Q: What does RPBE//r²SCAN+rVV10 give for a rearranged configuration of a-SiO2 with surface OH after HCl adsorption at 2.8 molecules/nm² (1.45 nm² slab cell) (remark: a rebuilt layer, which a real surface needn't reach; one patch of a glass that a learned potential made)?
A: The vacuum level shift relative to the unmodified surface, referenced to the electrostatic potential deep in the slab is 0.71 eV.

Q: What does LAK on r²SCAN geometries give for a Ga atom (bonded to 5 O at 1.90 to 2.11 Å) in a-InGaZnO4 obtained at a quenching rate of 270 K ps⁻¹ (non-defective cell, melt-quench realization 4) (remark: such values missed their lab check; a learned potential made the glass)?
A: The C_Q(⁷¹Ga) is -11.1 MHz.

Task: estimate the r²SCAN+rVV10 result for atomic Cl adsorbed on fluorinated monoclinic ZrO2(001), with 7.5 bridging F per nm² (coverage 0.93 per nm²).
Answer: energy cost of deforming the surface to its adsorbed geometry 0.30 eV, adsorbate-surface interaction energy E_int at the adsorbed geometry -1.40 eV, ΔEc,nl on adsorption (nonlocal dispersion term) -0.16 eV, ΔZPE of adsorption 0.03 eV and highest harmonic wavenumber of the adsorbate 301 1/cm

Task: estimate the PBEsol result for w-AlN:(Zn,O) with Zn substituting 8.33% of cations and O substituting 8.33% of anions (stress-free, Al44Zn4N44O4 SQS supercell, one configuration).
Answer: vL along c at constant D 10.28 km/s

Q: What does ωB97X-D3(BJ) give for the gas-phase reaction MoCl5 + SiH(OSiH3)3 → MoHCl4 + SiCl(OSiH3)3 (second reactant: a molecular model of a hydride; surface modeled: silica)?
A: The reacting Mo-Cl bond length in reactant 1 is 2.28 angstrom, the Mo–Cl Mayer bond order in the first reactant (reacting bond) is 1.13, the q(Mo) (Hirshfeld, reactant 1) is 0.65 e, the d(Si–H) of the reacting bond in the second reactant is 1.47 angstrom, the MBO of the reacting Si–H bond in reactant 2 is 0.97 and the Hirshfeld charge q(Si) at the reaction centre of the second reactant is 0.56 e.

Task: estimate the transition-state theory on optB88-vdW//r²SCAN+rVV10 result for 1-octanethiol adsorbed on clean (111) surface of copper (in-plane cell area 1.48 nm²) (remark: not checked against measurements).
Answer: Arrhenius activation energy Ea,des for desorption of the intact molecule, T = 250 °C 1.43 eV, log10(k_des/s⁻¹) for molecular desorption at 150 °C 2.0, log10(k_des/s⁻¹) for molecular desorption at 250 °C 5.3, log10(k_des/s⁻¹) for molecular desorption at 350 °C 7.5 and log10(k_des/s⁻¹) for molecular desorption at 450 °C 9.1

Q: What does rev-vdW-DF2 give for gaseous Zn2(C5Me5)2 (from the crystal with space group P-1, 2 formula units per primitive cell)?
A: The dipole moment magnitude is 0.00 D, the average length of the Zn–C bonds is 2.271 angstrom and the mean Zn-Zn bond length is 2.271 Å.

Q: What does r²SCAN+rVV10 on rev-vdW-DF2 geometries give for an ordered monolayer of the phosphonic acid C12H27O3P (R-PO(OH)2 → RPO3H* + ½ H2, R = dodecyl) on pristine (110) facet of Ta (areal density 3.72 nm⁻², 2-molecule supercell) (remark: not checked against measurements)?
A: The monolayer formation energy per molecule from the uncoated substrate and the vapor (negative values favorable) is -4.05 eV and the work function of the unfunctionalized surface is 5.00 eV.

Q: What does r²SCAN on HSE06 geometries give for interstitial O next to interstitial O in HfZrO4 in Pc (polar orthorhombic phase, Hf and Zr in alternate (001) planes, charge +1, spin 1/2, about C1 symmetry, nucleus: O with 1 O at 1.43 Å, 2 Hf at 2.08 to 2.15 Å and 1 Zr at 2.74 Å, part of the defect, 3.2 Å from the atom with the most spin) (remark: this charge is never the stable one)?
A: The ¹⁷O quadrupolar coupling constant CQ is -16.9 MHz and the atomic spin population (Voronoi partitioning) is 0.055 electrons.

Q: What does B3LYP-D4/C-PCM give for the first transition state in the aqueous cleavage of the Al-N bond of [Al(OH)3-NH2]⁻ (a cluster model of AlN in an alkali) by H2O2 (keeping its O-O bond) (3 further explicit waters, etchant at 1 mol/L, a path on which the metal first binds the new group; at this point: Al-O forms)?
A: The Al–N(leaving group) distance is 1.976 angstrom, the imaginary-mode frequency νi (magnitude) is 102 1/cm, the internuclear distance of the nascent Al–O bond is 2.967 angstrom and the entering group–reaction centre–leaving group angle is 176 °.

Task: estimate the LAK on r²SCAN geometries result for heavily doped Ge (Fd-3m) with B substituting for 1.56% of the host atoms (6.8×10²⁰ cm⁻³) (periodic charge-neutral doping, pristine r2SCAN lattice constants, SOC not included, using the L-valley conduction band edge) (remark: not checked against measurements).
Answer: calculated undoped band-gap energy Eg0 0.754 eV

Task: estimate the ωB97M-V/SMD//B3LYP-D4 with 12 explicit outer waters result for the [Ru(C3H2O4)(H2O)4]⁺(aq)/[Ru(C3H2O4)(H2O)4](aq) half-cell (ligand, in any protonation state: malonate) (remark: the method's mean absolute error on like measurements is 0.19 V).
Answer: standard potential E° vs. SHE 0.04 V